DFT results

1. monoclinic HfO2 (P21/c), Ir on Hf's site, net spin 0 μB at charge +1 and 1 μB at charge 0: HISS (remark: the spin is unsure; a lower electronic state was found; the host also self-traps holes; such values missed their lab check) vertical emission energy if radiative (hole capture at charge 0) 0.42 eV, vertical photoionization energy (hole release from charge +1) 3.57 eV